Computed values

B3LYP-D3(BJ) saddle energies with OrbMol vibrations in Eyring rates predicts that HF/trifluoroacetic acid at 220 °C and 20000 Pa (remark: the pressure is the additive's, beside 1,000 Pa of HF) has a proportion of the nitride etch rate attributable to the co-reactant of 1, a log₁₀(nitride etch rate, nm/min) of -0.72 and a log₁₀ S (selectivity for nitride) of 5.61.